Calculated properties

PET-MAD-S 1.6 (machine-learned potential) run on Mg2YSbO6 in R3, +3.6% shear strain between [0001] and [1-100] finished: strain energy per atom = 4.137 meV/atom, shear component of the stress tensor = 3.108 GPa
MACE-MPA-0 (machine-learned potential) run on EuFCl in P4/nmm, +2% uniaxial strain along [001], other dimensions held finished: strain energy per atom = 1.958 meV/atom, uniaxial normal stress (compression negative) = 1.442 GPa
PBEsol run on GeSnTe2 in P4/mmm, +3% shear strain between [001] and [110] finished: strain energy per atom = 1.727 meV/atom, shear component of the stress tensor = 0.658 GPa
r2SCAN run on ZrO2 in P42/nmc, +1.5% shear strain between [100] and [001] finished: strain energy per atom = 0.244 meV/atom, shear component of the stress tensor = 0.444 GPa
PET-MAD-S 1.6 (machine-learned potential) run on SiO2 in Cc, +1.5% shear strain between [010] and [001] finished: strain energy per atom = 0.337 meV/atom, shear component of the stress tensor = 0.442 GPa
PBEsol run on In2PAs in Pm, +1.5% biaxial strain in the (100) plane, other dimensions held finished: strain energy per atom = 4.663 meV/atom, average in-plane stress (tensile positive) = 1.855 GPa
PBEsol run on SiGe7 in P-4m2, -3% uniaxial strain along [001] finished: strain energy per atom = 5.870 meV/atom, uniaxial normal stress (compression negative) = -2.555 GPa
PBEsol run on wurtzite InN in P63mc, +1.5% shear strain between [11-20] and [1-100] finished: strain energy per atom = 0.574 meV/atom, shear component of the stress tensor = 0.790 GPa
rev-vdW-DF2 run on Ge2Sb4SeTe7 in Pm, +1.12% shear strain between [010] and [001] finished: strain energy per atom = 0.274 meV/atom, shear component of the stress tensor = 0.252 GPa
PBEsol run on Sr2Cu3O5 in Immm, -2.25% biaxial strain in the (001) plane, other dimensions held (remark: doubtful) finished: strain energy per atom = 12.75 meV/atom
r2SCAN run on Ga4AlInN6 in Cmmm, -1.6% uniaxial strain along [001] finished: strain energy per atom = 2.018 meV/atom, uniaxial normal stress (compression negative) = -4.188 GPa
r2SCAN run on Ag8Li in P-3m1, -2.25% uniaxial strain along [0001] (remark: doubtful) finished: strain energy per atom = 3.463 meV/atom
PET-MAD-S 1.6 (machine-learned potential) run on Cu3AuSn6 in R-3m, -3% uniaxial strain along [0001] finished: strain energy per atom = 4.168 meV/atom, uniaxial normal stress (compression negative) = -1.968 GPa
SevenNet-0 (machine-learned potential) run on YRuPO in P4/nmm, -0.5% biaxial strain in the (001) plane finished: strain energy per atom = 0.751 meV/atom, average in-plane stress (tensile positive) = -1.530 GPa
PBEsol run on Mg2ZnHgSe4 in Cm, -2% uniaxial strain along [100] finished: strain energy per atom = 1.986 meV/atom, uniaxial normal stress (compression negative) = -1.188 GPa
r2SCAN run on hexagonal FeGe, +0.8% uniaxial strain along [11-20] (remark: doubtful) finished: strain energy per atom = 0.600 meV/atom, uniaxial normal stress (compression negative) = 1.649 GPa
r2SCAN run on Sr2W3O8 in C2/m, -3.6% biaxial strain in the (010) plane, other dimensions held (remark: doubtful) finished: strain energy per atom = 45.26 meV/atom
PET-MAD-S 1.6+D3(BJ) (machine-learned potential) run on La2GeCl2 in R-3m, +2.4% biaxial strain in the (0001) plane finished: strain energy per atom = 7.985 meV/atom, average in-plane stress (tensile positive) = 1.788 GPa
PBEsol run on Os4FeGa5 in P4/mmm, +1.6% biaxial strain in the (110) plane, other dimensions held (remark: doubtful) finished: strain energy per atom = 10.57 meV/atom
LDA run on h-BN in P6_3/mmc, -4.5% biaxial strain in the (0001) plane, other dimensions held finished: strain energy per atom = 145.3 meV/atom, average in-plane stress (tensile positive) = -65.34 GPa
PET-MAD-S 1.6 (machine-learned potential) run on Zr3W3C5 in Cm, -1% biaxial strain in the (001) plane finished: strain energy per atom = 3.012 meV/atom, average in-plane stress (tensile positive) = -3.890 GPa
r²SCAN+D3(BJ) run on ZrAs2O6F2 in P-3m1, -2.4% uniaxial strain along [0001] (remark: doubtful: it relaxed to a cell whose proportions differ from the given one's by over 8%) finished: strain energy per atom = 0.698 meV/atom, uniaxial normal stress (compression negative) = -0.209 GPa
OFR2 run on CoNiP in P4/nmm, +3% biaxial strain in the (100) plane, other dimensions held finished: strain energy per atom = 28.76 meV/atom, average in-plane stress (tensile positive) = 14.13 GPa
HSE06 run on Mn4N in Pm-3m, -0.8% uniaxial strain along [111] (remark: doubtful) finished: strain energy per atom = 0.524 meV/atom, uniaxial normal stress (compression negative) = -1.349 GPa